Computed values

Within LAK on r²SCAN geometries, a Ga atom (neighbours O at 1.81, 1.81 and 1.86 Å; nearest metal Ga at 3.16 Å; 1.88 Å from the defect) with the most spin in its sphere at an O vacancy (charge +1; the missing O was bonded to 2 In and 1 Ga; nearest metals In at 1.7 Å, Ga at 1.9 Å, In at 2.3 Å, Ga at 3.7 Å and Ga at 3.7 Å) in InGaZnO4 in the amorphous phase (remark: a learned potential made the glass; this form is never the stable one in HSE06) is found to have a s-projected atomic spin population (PAW sphere) of 0.042 electrons, a p-orbital spin population in the atom's PAW sphere of 0.062 electrons and a spin-up minus spin-down d occupation in the atom's PAW sphere of 0.013 electrons.